DFT results

| formula | space group | system | functional | atomic volume [Å^3/atom] |
|---|---|---|---|---|
| Bi3SbSe2Te4 | Pm | +2% biaxial strain in the (010) plane | PET-MAD-S 1.6+D3(BJ) (machine-learned potential) | 33.1 |
| V3GaC | Cmcm, orthorhombic | - | DFT (r2SCAN) | 12.0 |